tetragonal EuSrSi2N4 (I-4), 151Eu Mössbauer spectroscopy / DFT (r2SCAN) / Eu isomer shift relative to EuF3 -11.1 mm/s / quadrupolar coupling constant at the Eu nucleus 19.89 mm/s / EFG tensor eigenvalue V_zz for Eu 15.8 ×10²¹ V/m² / asymmetry parameter of the electric field gradient at Eu 0.00
orthorhombic Sn4Cu2EuSr (Amm2), 151Eu Mössbauer spectroscopy / DFT (r2SCAN) / Eu isomer shift relative to EuF3 -11.2 mm/s / quadrupolar coupling constant at the Eu nucleus 5.02 mm/s / EFG tensor eigenvalue V_zz for Eu 3.99 ×10²¹ V/m² / asymmetry parameter of the electric field gradient at Eu 0.76
TlEuMo2O8 (Pbcn), 151Eu Mössbauer spectrum / DFT (r2SCAN) / Eu isomer shift relative to EuF3 1.7 mm/s
EuAgP4O12 (P21/c), 151Eu Mössbauer spectrum / DFT (r2SCAN) / Eu isomer shift relative to EuF3 -0.1 mm/s
K2EuNb6F18 (R-3), 151Eu Mössbauer spectrum / DFT (r2SCAN) / Eu isomer shift relative to EuF3 -12.6 mm/s / quadrupolar coupling constant at the Eu nucleus -1.18 mm/s / EFG tensor eigenvalue V_zz for Eu -0.94 ×10²¹ V/m² / asymmetry parameter of the electric field gradient at Eu 0.00
cubic Ba2EuCmO6 (Fm-3m), 151Eu Mössbauer spectroscopy / DFT (r2SCAN) / Eu isomer shift relative to EuF3 4.4 mm/s
monoclinic europium oxysulfate (C2/c), 151Eu Mössbauer spectroscopy / DFT (r2SCAN) / Eu isomer shift relative to EuF3 0.7 mm/s
orthorhombic SnPdEu (Pnma), 151Eu Mössbauer spectroscopy / DFT (r2SCAN) / Eu isomer shift relative to EuF3 -7.8 mm/s / quadrupolar coupling constant at the Eu nucleus 7.53 mm/s / EFG tensor eigenvalue V_zz for Eu 5.99 ×10²¹ V/m² / asymmetry parameter of the electric field gradient at Eu 0.29
trigonal Eu2H3I (P-3m1), 151Eu Mössbauer spectroscopy / DFT (r2SCAN) / Eu isomer shift relative to EuF3 -11.7 mm/s / quadrupolar coupling constant at the Eu nucleus 8.62 mm/s / EFG tensor eigenvalue V_zz for Eu 6.86 ×10²¹ V/m² / asymmetry parameter of the electric field gradient at Eu 0.00
orthorhombic CoEuAs2 (Cmcm), 151Eu Mössbauer spectroscopy / DFT (r2SCAN) / Eu isomer shift relative to EuF3 -9.6 mm/s / quadrupolar coupling constant at the Eu nucleus -3.38 mm/s / EFG tensor eigenvalue V_zz for Eu -2.69 ×10²¹ V/m² / asymmetry parameter of the electric field gradient at Eu 0.25
orthorhombic TiAgEuO4 (Pbcm), 151Eu Mössbauer spectroscopy / DFT (r2SCAN) / Eu isomer shift relative to EuF3 1.0 mm/s
triclinic EuHP4O12 (P-1), 151Eu Mössbauer spectroscopy / DFT (r2SCAN) / Eu isomer shift relative to EuF3 1.6 mm/s
tetragonal CrEuO4 (I41/amd), 151Eu Mössbauer spectroscopy / DFT (r2SCAN) / Eu isomer shift relative to EuF3 -6.2 mm/s
monoclinic EuCsAsS3 (P21/c), 151Eu Mössbauer spectroscopy / r2SCAN+rVV10 / Eu isomer shift relative to EuF3 -12.2 mm/s / quadrupolar coupling constant at the Eu nucleus 11.33 mm/s / EFG tensor eigenvalue V_zz for Eu 9.02 ×10²¹ V/m² / asymmetry parameter of the electric field gradient at Eu 0.63
tetragonal EuBa3Br4F4 (P4mm), 151Eu Mössbauer spectroscopy / r2SCAN+rVV10 / Eu isomer shift relative to EuF3 -15.1 mm/s / quadrupolar coupling constant at the Eu nucleus 7.77 mm/s / EFG tensor eigenvalue V_zz for Eu 6.18 ×10²¹ V/m² / asymmetry parameter of the electric field gradient at Eu 0.00
rhombohedral EuCsS2 (R-3m), 151Eu Mössbauer spectroscopy / r2SCAN+rVV10 / Eu isomer shift relative to EuF3 -2.1 mm/s
rhombohedral TcEu3O6 (R-3), 151Eu Mössbauer spectroscopy / DFT (r2SCAN) / Eu isomer shift relative to EuF3 -3.2 mm/s
EuHfGe2O7 (C2), 151Eu Mössbauer spectrum / DFT (r2SCAN) / Eu isomer shift relative to EuF3 -12.6 mm/s / quadrupolar coupling constant at the Eu nucleus 30.38 mm/s / EFG tensor eigenvalue V_zz for Eu 24.2 ×10²¹ V/m² / asymmetry parameter of the electric field gradient at Eu 0.91
monoclinic KEuC2O6 (C2/c), 151Eu Mössbauer spectroscopy / DFT (r2SCAN) / Eu isomer shift relative to EuF3 -0.1 mm/s
tetragonal Ta2EuO6 (P4/mmm), 151Eu Mössbauer spectroscopy / DFT (r2SCAN) / Eu isomer shift relative to EuF3 -11.9 mm/s / quadrupolar coupling constant at the Eu nucleus -1.58 mm/s / EFG tensor eigenvalue V_zz for Eu -1.26 ×10²¹ V/m² / asymmetry parameter of the electric field gradient at Eu 0.00
rhombohedral Hf4BiEu3O14 (R-3m), 151Eu Mössbauer spectroscopy / DFT (r2SCAN) / Eu isomer shift relative to EuF3 0.0 mm/s
orthorhombic BiEu2SrNa3Sb2 (Amm2), 151Eu Mössbauer spectroscopy / r2SCAN+rVV10 / Eu isomer shift relative to EuF3 -11.7 mm/s / quadrupolar coupling constant at the Eu nucleus 13.81 mm/s / EFG tensor eigenvalue V_zz for Eu 11.0 ×10²¹ V/m² / asymmetry parameter of the electric field gradient at Eu 0.05
Eu(NH3)2Br2 (C2/m), 151Eu Mössbauer spectrum / r2SCAN+rVV10 / Eu isomer shift relative to EuF3 -13.4 mm/s / quadrupolar coupling constant at the Eu nucleus -20.97 mm/s / EFG tensor eigenvalue V_zz for Eu -16.7 ×10²¹ V/m² / asymmetry parameter of the electric field gradient at Eu 0.27
BaEuCd4 (P6/mmm), 151Eu Mössbauer spectrum / DFT (r2SCAN) / Eu isomer shift relative to EuF3 -8.4 mm/s / quadrupolar coupling constant at the Eu nucleus 11.63 mm/s / EFG tensor eigenvalue V_zz for Eu 9.26 ×10²¹ V/m² / asymmetry parameter of the electric field gradient at Eu 0.00